DFT results

compound	space group	system	method	result
ZrCo2Al	Fm-3m	-	v2-sregTM	density of states N(E) averaged over approximately EF ± 0.4 eV 0.410 states/eV per atom; spin polarization near the Fermi level 82.10 %; maximum site-projected spin moment 0.678 μB
LaYBiTe	R3m	-	r²SCAN	density of states N(E) averaged over approximately EF ± 0.4 eV 0.447 states/eV per atom
Si5CGe4	Cm	Al substituting for Si (site 4 of 5), 1 in 20	r²SCAN	density of states N(E) averaged over approximately EF ± 0.4 eV 0.108 states/eV per atom
Ca2Ru2O7	I41/amd	Se substituting for O (next to 4 Ca), 1 in 28	vdW-DF3-opt2	density of states N(E) averaged over approximately EF ± 0.4 eV 0.571 states/eV per atom